Calculated properties

* FePt2Cu (space group P4/mmm): r²SCAN average Bader charge of Fe 0.94 e, average Bader charge of Pt -0.63 e, average Bader charge of Cu 0.32 e
* C12H16N4O6S (space group P2_1): r2SCAN+rVV10 average Bader charge of C 0.68 e, average Bader charge of H 0.25 e, average Bader charge of O -1.20 e, average Bader charge of N -1.29 e, average Bader charge of S 0.21 e
* scandium ruthenium boride Sc2Ru5B4 (space group Pbam): r²SCAN average Bader charge of Sc 1.57 e, average Bader charge of Ru -0.36 e, average Bader charge of B -0.34 e
* Mn2AuC (space group P63/mmc): r²SCAN average Bader charge of Mn 1.03 e, average Bader charge of Au -0.65 e, average Bader charge of C -1.41 e
* MnSnGeO5 (space group C2/c): r2SCAN+U average Bader charge of Mn 1.58 e, average Bader charge of Sn 2.62 e, average Bader charge of Ge 2.46 e, average Bader charge of O -1.33 e
* Tl2SeBr4Cl2 (space group I4/mmm): r2SCAN+rVV10 average Bader charge of Tl 0.76 e, average Bader charge of Se 1.01 e, average Bader charge of Br -0.38 e, average Bader charge of Cl -0.50 e
* Ca3Se2S (space group Immm): r2SCAN+rVV10 average Bader charge of Ca 1.50 e, average Bader charge of Se -1.49 e, average Bader charge of S -1.53 e
* francium potassium scandium iodide Fr2KScI6 (space group Fm-3m): r2SCAN+rVV10 average Bader charge of Fr 0.87 e, average Bader charge of K 0.80 e, average Bader charge of Sc 1.82 e, average Bader charge of I -0.73 e
* Ca3La3Ni4 intermetallic (space group Amm2): r²SCAN average Bader charge of La 0.96 e, average Bader charge of Ni -1.46 e
* YCo2SiC (space group Cmcm): r²SCAN average Bader charge of Y 1.81 e, average Bader charge of Co -0.22 e, average Bader charge of Si -0.11 e, average Bader charge of C -1.26 e
* titanium rhodium carbide Ti3RhC (space group Cmcm): r²SCAN average Bader charge of Ti 1.37 e, average Bader charge of Rh -1.99 e, average Bader charge of C -2.11 e
* TmAsSe (space group Pnma): r²SCAN average Bader charge of Tm 1.83 e, average Bader charge of As -0.57 e, average Bader charge of Se -1.26 e
* La2AgAuGe2 (space group P3m1): r²SCAN average Bader charge of La 1.61 e, average Bader charge of Ag -0.57 e, average Bader charge of Au -1.04 e, average Bader charge of Ge -0.81 e
* Au11Bi3 intermetallic (space group Immm): r²SCAN average Bader charge of Au -0.21 e, average Bader charge of Bi 0.75 e
* copper palladium selenide CuPd4Se8 (space group F-43m): r²SCAN average Bader charge of Cu 0.46 e, average Bader charge of Pd 0.33 e, average Bader charge of Se -0.22 e
* Ca8CuAu2 (space group Cm): r²SCAN average Bader charge of Ca 1.07 e, average Bader charge of Cu -2.57 e, average Bader charge of Au -2.98 e
* cupric selenide (space group F-43m): r²SCAN average Bader charge of Cu 0.50 e, average Bader charge of Se -0.50 e
* ScPd2Zn intermetallic (space group Fm-3m): r²SCAN average Bader charge of Sc 1.65 e, average Bader charge of Pd -0.93 e, average Bader charge of Zn 0.21 e
* YRhBi intermetallic (space group Pnma): r²SCAN average Bader charge of Y 1.68 e, average Bader charge of Rh -1.20 e, average Bader charge of Bi -0.48 e
* Ca2AgGe (space group P4/mmm): r²SCAN average Bader charge of Ca 1.34 e, average Bader charge of Ag -1.09 e, average Bader charge of Ge -1.60 e
* yttrium manganese germanide YMnGe (space group Pnma): r²SCAN average Bader charge of Y 1.56 e, average Bader charge of Mn 0.19 e, average Bader charge of Ge -1.75 e
* YAgAu (space group I4mm): r²SCAN average Bader charge of Y 1.75 e, average Bader charge of Ag -0.56 e, average Bader charge of Au -1.18 e
* calcium nickel germanide CaNiGe (space group P4/nmm): r²SCAN average Bader charge of Ca 1.33 e, average Bader charge of Ni -0.37 e, average Bader charge of Ge -0.96 e
* germanium(IV) oxide (space group C2/c): r²SCAN average Bader charge of Ge 2.58 e, average Bader charge of O -1.29 e